Compound	Space group	Method	Result
Y2Rh2CuSi3	Amm2	r2SCAN	elastic constant (C11) 267 GPa; elastic constant (C12) 95.9 GPa; elastic constant (C13) 83.8 GPa; elastic constant (C22) 228 GPa; elastic constant (C23) 84.3 GPa; elastic constant (C33) 245 GPa
Sr3In2Ga9	Immm	r2SCAN	interband ε2 (0.5 eV) 97; interband ε2 (0.75 eV) 52; interband ε2 (1 eV) 33; interband ε2 (1.25 eV) 24; interband ε2 (1.5 eV) 24; interband ε2 (2 eV) 27
YMo2Ga4	I4/mmm	r2SCAN	states at the Fermi level 0.45 per eV per atom
La2Mg4RuAg	Amm2	r2SCAN	colour CIELAB (L*) 80; colour CIELAB (a*) 1; colour CIELAB (b*) 3; colour CIELAB (C*) 3
K3SbTe3	P2_13	r2SCAN+rVV10	gap slope with pressure -36.5 meV/GPa; calculated gap slope with log volume 0.48 eV; calculated least direct gap slope with log volume 0.46 eV; hydrostatic bulk modulus 13.2 GPa
Li2Sc2IrPdSn2	P-4m2	r2SCAN	reflectance (450 nm) 46 %; reflectance (550 nm) 46 %; reflectance (633 nm) 42 %; reflectance (650 nm) 41 %
Ti2Fe2CoRhGa2	P-4m2	r2SCAN	volume 13 Å³ per atom
BaPtF6	R-3m	r2SCAN	shear modulus 24.9 GPa; Young's modulus 65.2 GPa; Poisson ratio 0.31; density 6.31 g/cm³; hydrostatic bulk modulus 57.1 GPa; universal anisotropy index 0.39